{"compound": "4H-SiC", "system": "N–Ga complex (NC–GaSi), 4H polytype, 0 charge state, Si site with 4 C neighbors at 1.89–1.90 Å and C site with 4 Si neighbors at 1.88–1.90 Å", "method": "r2SCAN", "remark": "such values missed their lab check", "ΔE_B(Si 2p) relative to the perfect crystal (initial state, mean of 3 atoms 2.4 Å from the defect centre) [eV]": 0.57, "ΔE_B(C 1s) relative to the perfect crystal (initial state, mean of 3 atoms 2.5 Å from the defect centre) [eV]": -0.38, "ΔE_B(C 1s) relative to the perfect crystal (initial state, mean of 2 atoms 3.2 Å from the defect centre) [eV]": 0.14, "ΔE_B(Si 2p) relative to the perfect crystal (initial state, mean of 2 atoms 3.2 Å from the defect centre) [eV]": -0.16, "ΔE_B(C 1s) relative to the perfect crystal (initial state, mean of 3 atoms 3.8 Å from the defect centre) [eV]": 0.10, "ΔE_B(Si 2p) relative to the perfect crystal (initial state, mean of 3 atoms 3.9 Å from the defect centre) [eV]": -0.14}